DFT results

r²SCAN+rVV10 gives a surface O atom (bonded to 2 Si, and to Al of the adsorbate; 0.2 Å above the adsorbate-free surface's top heavy atom) beside intact adsorbed AlCl3 on siloxane-terminated α-quartz SiO₂(0001) surface (at a coverage of 0.70/nm²) a d_min(O–Si) of 1.67 Å, a largest bond length d(O–Si) of 1.68 Å and an O–Al(ads) bond length of 2.06 Å.
r²SCAN molecular dynamics gives one impact of a neutral 75 eV Ar atom on fluorinated (1̄11)-oriented surface of monoclinic-phase HfO₂ with fluorine at 18.3 atoms per square nanometre (normally incident, aimed 1.14 Å from F at height 1.0 Å and 1.30 Å from Hf at depth 0.5 Å, substrate temperature 0 K, depths relative to the highest substrate atom, negative above it) (remark: one trajectory, not a mean) a rise in potential energy 22.3 fs into the simulation of 25.40 eV, a rise in potential energy 23.3 fs into the simulation of 27.45 eV, a rise in potential energy 102.3 fs into the simulation of 47.43 eV, a rise in potential energy 356.9 fs into the simulation of 27.68 eV, a rise in potential energy 578.7 fs into the simulation of 20.07 eV and a rise in potential energy 806.3 fs into the simulation of 12.80 eV.